Calculated properties

formula, space group, case, functional, result, expt.
AlPtMn2, "Pm, #6", -, r²SCAN, ρ_calc 9.57 g/cm3; energy above the convex hull of competing phases 81 meV per atom; E_coh 4.48 eV per atom; DOS(EF) 0.34 per eV per atom, -
lanthanum ditelluride (LaTe2), "P4/nmm, #129", no spin, r2SCAN+rVV10, ρ_calc 6.85 g/cm3; E_coh 4.72 eV per atom; DOS(EF) 0.19 per eV per atom, "LaTe2 (Fe2As structure, P4/nmm): density 6.82 g/cm³"
anti-La2O3-type magnesium nitride, -, -, r²SCAN, ρ_calc 2.93 g/cm3; E_coh 3.73 eV per atom, "Mg3N2 (Ia-3): density 2.712 g/cm³ (298 K), cohesive energy 442.96 kcal/mol (enthalpy of atomisation at 298.15 K)"
CON2S2, "C2/c, #15", -, r2SCAN+rVV10, ρ_calc 2.14 g/cm3; energy above the convex hull of competing phases 367 meV per atom; E_coh 4.36 eV per atom, -